Computed values

When MgHfAg<sub>4</sub> in Cmmm is calculated with DFT-PBEsol, the DOS within ~0.2 eV of E<sub>F</sub> is 0.406 states/eV per atom, the G<sub>H</sub> is 34.93 GPa, the aggregate Young's modulus Y (VRH) is 95.04 GPa, the Poisson's ratio (Voigt–Reuss–Hill average) is 0.360, the polycrystalline longitudinal elastic wave velocity v<sub>l</sub> is 4.000 km s⁻¹ and the aggregate shear-wave velocity V<sub>S</sub> is 1.868 km s⁻¹.
When rocksalt magnesium selenide in Fm-3m (+1.2% uniaxial strain along [001]) is calculated with DFT (r2SCAN), the strain-induced change in total energy is 0.929 meV per atom and the applied uniaxial stress (σ > 0 for tension) is 1.218 GPa.
We ran rVV10 on AlSnTe<sub>3</sub> in P-31m (+1% biaxial strain in the (0001) plane) and found that its volume is 33.7 A^3/atom.
When ZnCdSSe in Cm is calculated with r2SCAN+D3(BJ)-ATM, the lowest Γ-point phonon frequency excluding acoustic modes (imaginary reported as negative) is 39.97 1/cm, the average electronic part of the relative permittivity is 5.877 and the n<sub>avg</sub> (long-wavelength limit, mean over directions) is 2.424.
We ran DFT-PBEsol on hafnium indium carbide MAX phase (at 4 GPa) and found that its phonon-limited basal-plane resistivity at 300 K is 8.444 uOhm cm, its c-axis resistivity due to electron-phonon scattering at 300 K is 39.68 uOhm cm, its e-ph coupling constant is 0.156 and its electronic mean free path at T = 300 K is 17.16 nm. Measurements on Hf2InC (211 MAX phase, P63/mmc) at ambient pressure find a resistivity of 55 μΩ cm (300 K). Measurements on Hf2InC (P63/mmc) at ambient pressure find a resistivity of 19 μΩ cm (300 K).
When Ag<sub>3</sub>H<sub>2</sub>F in I4/mmm is calculated with TPSS, the computed VBM–CBM gap is 0.77 eV.
We ran PET-MAD-S 1.6 (machine-learned potential) on Ta<sub>2</sub>ZrTiN<sub>4</sub> in Cmmm and found that its G<sub>H</sub> is 108.9 GPa, its aggregate Young's modulus Y (VRH) is 285.6 GPa, its Poisson's ratio (Voigt–Reuss–Hill average) is 0.312, its polycrystalline longitudinal elastic wave velocity v<sub>l</sub> is 6.063 km s⁻¹, its aggregate shear-wave velocity V<sub>S</sub> is 3.172 km s⁻¹ and its Debye temperature derived from elastic moduli is 479.6 K.
We ran hybrid DFT (HSE06) on Pt5Zn3 in R-3m (remark: doubtful: it includes the strain energy of another functional's geometry) and found that its ΔH<sub>f</sub> is -0.51 eV atom⁻¹.
When ordered In<sub>0.8</sub>Al<sub>0.2</sub>Sb in R3m is calculated with DFT-PBEsol, the single-crystal elastic constant C44 is 19.40 GPa, the Poisson's ratio (Voigt–Reuss–Hill average) is 0.289, the H<sub>V</sub> (empirical estimate) is 3.289 GPa, the polycrystalline longitudinal elastic wave velocity v<sub>l</sub> is 3.678 km s⁻¹, the aggregate shear-wave velocity V<sub>S</sub> is 2.003 km s⁻¹ and the Debye temperature derived from elastic moduli is 206.4 K.
When InAl3N3P in Pm (-0.75% biaxial strain in the (001) plane) is calculated with r2SCANh, the computed direct band gap is 0.755 eV.
When Ni<sub>3</sub>Ga<sub>2</sub>Al in P-3m1 is calculated with hybrid DFT (HSE06), the DOS within ~0.2 eV of E<sub>F</sub> is 0.316 states/eV per atom.
We ran MACE-MPA-0 (machine-learned potential) on Pd<sub>2</sub>In in Fd-3m and found that its volume is 18.2 A^3/atom.